First-principles data

Ga4TeSe2S in P3m1 | HSE06@PBE | calculated smallest direct gap 1.213 eV
rhombohedral Al₄C₃ in #166, +2.4% biaxial strain in the (11-20) plane | r²SCAN | hole mass (harmonic mean over directions) 0.660 m_e
ZrTiVN₃ in #156, +1.6% uniaxial strain along [1-100], other dimensions held | PET-OMAD-S (machine-learned potential) | energy relative to the unstrained cell 3.050 meV/atom | uniaxial stress, positive in tension 6.165 GPa
TaRe₂S₅Se, sheet | optB88-vdW (remark: doubtful) | work function 4.6 eV